crystal & symmetry & case & theory & remark & step-edge dipole p_step per unit cell along the step (positive if the work function drops) [D] \\
\hline
Ir & Fm-3m & step along [1-10] on the (110) surface, unreconstructed, one layer high, from the vicinal (5 5 -1) surface with terraces 9.6 Å wide & DFT-PBEsol & rough, as it depends on the slab's thickness; such dipoles came out smaller than the few measured ones & -0.055 \\
molybdenum disilicide & - & step running along the [1-10] direction on the (110) facet, (3 3 -2) vicinal of the C11b structure (terraces 11.7 Å), one-layer unreconstructed step edge, terminated as favoured by PBEsol at midpoint chemical potentials, lowest-CN atom Si with 5 neighbours, 1 Si in excess per period compared with bulk and terraces & r2SCAN+rVV10 on rescaled PBEsol geometries & such dipoles came out smaller than the few measured ones & -0.188 \\
titanium mononitride & Fm-3m & type A step edge (close-packed, square-microfaceted) on the titanium-terminated (111) face, (335) vicinal model, 9.5 Å terrace width, non-reconstructed one-layer step, energetically preferred edge termination in PBEsol halfway between the chemical potential limits, 3-coordinate N as its lowest-coordinated atom, nitrogen surplus of 1.3 atoms per edge repeat referenced to crystal and terraces & DFT-PBEsol & such dipoles came out smaller than the few measured ones & 0.330 \\
CoSi2 & - & open step along [11-2] on the (111) surface, fluorite structure, unreconstructed, terrace ending in a whole Si-Co-Si layer, one layer high, from the vicinal (597) surface with terraces 13.2 Å wide, second lowest-energy edge termination in PBEsol at midway chemical potentials, whose least coordinated atom is Si with 5 neighbours, stoichiometric & DFT-PBEsol & such dipoles came out smaller than the few measured ones & 0.415 \\
nickel disilicide & - & loosely packed step along the [11-2] direction on the (111) facet, CaF2 structure, single-trilayer step on unreconstructed (375) vicinal, complete Si/Ni/Si terraces of width 9.5 Å, next-to-lowest-energy PBEsol edge termination at the center of the chemical potential window, 5-coordinate Si as its least coordinated site, stoichiometry preserved & RPBE on rescaled PBEsol geometries & such dipoles came out smaller than the few measured ones & -0.345 \\